DFT results

silver manganese telluride Ag$_4$Mn$_3$Te$_8$ (space group R$\bar{3}$m), Al$_{\mathrm{Mn}}$ defect, 1 out of 6 by LDA (remark: doubtful: it includes the strain energy of another functional's geometry) => substitutional energy -0.85 eV
MgCdZn2Se4 (space group Cm), Sb substituting for Se (next to 1 Cd, 1 Mg and 2 Zn), 1 in 16 by r2SCAN => substitutional energy 2.83 eV
cadmium tin sulfide CdSnS$_2$ (space group P4/mmm), In$_{\mathrm{Sn}}$ defect, 1 out of 8 by r2SCAN+rVV10 => substitutional energy -0.34 eV
Rb2AcLaS4 (space group P2/m), P substituting for S (next to 2 Ac, 1 La and 3 Rb), 1 in 16 by r2SCAN => substitutional energy 3.48 eV
pyrite-type GeN$_2$ (space group Pa$\bar{3}$), Br$_{\mathrm{Ge}}$ defect, 1 out of 8 by LDA (remark: doubtful: it includes the strain energy of another functional's geometry) => substitutional energy 7.32 eV
ZrSeTe, Bi$_{\mathrm{Se}}$ defect in a sheet, 1 out of 12 by r2SCAN (remark: doubtful) => substitutional energy 2.58 eV
K$_2$NbCl$_6$ (potassium hexachloroniobate(IV)) (space group P4/mnc), I$_{\mathrm{Cl}}$ defect (1-fold site), 1 out of 24 by AM05 (remark: doubtful: it includes the strain energy of another functional's geometry) => substitutional energy 1.02 eV
B$_3$As$_2$Sb (space group I$\bar{4}$m2), Si$_{\mathrm{As}}$ defect, 1 out of 10 by r2SCAN => substitutional energy 0.58 eV
NiSi (space group Pmmn), Pd substituting for Ni, 1 in 16 by PBEsol => substitutional energy 0.22 eV
wurtzite-stannite Cu2HgGeS4 (space group Pmn21), Sn substituting for Ge, 1 in 4 by PBEsol => substitutional energy 0.09 eV
Ti$_2$CO (space group I4$_1$/amd), P$_{\mathrm{C}}$ defect, 1 out of 8 by r2SCAN => substitutional energy 2.04 eV
lanthanum titanium iridium germanide La$_2$TiIr$_4$Ge$_3$ (space group C222), Cu$_{\mathrm{Ir}}$ defect (site 1 of 3), 1 out of 12 by HSE06 (remark: doubtful: it includes the strain energy of another functional's geometry) => substitutional energy 1.52 eV